Simulation summary

Task: estimate the PET-OMat-S (machine-learned potential) result for BiVO3 (R3c).
Answer: Voigt–Reuss–Hill shear modulus 42.27 GPa, VRH Young's modulus 113.2 GPa, elastic stiffness c11 210.5 GPa, elastic stiffness c12 129.3 GPa, elastic stiffness c13 69.80 GPa and elastic stiffness c33 143.2 GPa

Task: estimate the SevenNet-l3i5 (machine-learned potential) result for Ni5SnP (P4/mmm).
Answer: Voigt–Reuss–Hill shear modulus 57.18 GPa, VRH Young's modulus 155.1 GPa, elastic stiffness c11 247.2 GPa, elastic stiffness c12 151.3 GPa, elastic stiffness c13 144.5 GPa and elastic stiffness c33 242.6 GPa